| Formula | Theory | Remark | n-type barrier height [eV] | p-type barrier height [eV] | experiment |
|---|---|---|---|---|---|
| EuSi<sub>2</sub> deposited on InAs(001) | r2SCAN with HSE06 band edges | this method failed a lab check: a barrier's change between two contacts on one III–V crystal; this method failed a lab check: a barrier's change between two nitrides or other such compounds on Si or Ge | -0.442 | 0.691 | - |
| Pm-3m ThRh3(110) on I-42d CuAlS2(101) | r2SCAN+rVV10 with HSE06 band edges | this method failed a lab check: a barrier's change between two metals on one substrate | 2.02 | 1.11 | - |
| film of WSi<sub>2</sub>(001) [I4/mmm] on SiO<sub>2</sub>(01-11) [P3<sub>2</sub>21] | r2SCAN+rVV10 with HSE06 band edges | this method failed a lab check: a barrier's change between two metals on one substrate | 2.98 | 4.88 | WSi2 on SiO2 (amorphous): Schottky barrier for electrons 3.9 eV (film, SiO2 electron affinity taken as 0.9 eV, C-V) |
| film of LaS(100) [Fm-3m] on In<sub>4</sub>Se<sub>3</sub>(010) [Pnnm] | r2SCAN+rVV10 with HSE06 band edges | this method failed a lab check: a barrier's change between two metals on one substrate | -0.217 | 0.840 | - |
| film of Ti(10-11) [P6<sub>3</sub>/mmc] on MgMoN<sub>2</sub>(10-10) [P6<sub>3</sub>/mmc], coincidence cell 2 | r2SCAN+rVV10 with HSE06 band edges | this method failed a lab check: a barrier's change between two metals on one substrate | 1.16 | 0.120 | - |
| film of RuAl(110) [Pm-3m] on GeO<sub>2</sub>(100) [P4<sub>2</sub>/mnm] | r2SCAN+rVV10 with HSE06 band edges | this method failed a lab check: a barrier's change between two metals on one substrate | -0.0890 | 3.84 | - |
| film of TiN(100) [Fm-3m] on ZrSiO<sub>4</sub>(110) [I4<sub>1</sub>/amd] | r2SCAN+rVV10 with HSE06 band edges | this method failed a lab check: a barrier's change between two metals on one substrate | 1.26 | 5.23 | - |
| V<sub>5</sub>Si<sub>3</sub> deposited on SiGe(001) | r2SCAN with HSE06 band edges | - | 0.677 | 0.358 | - |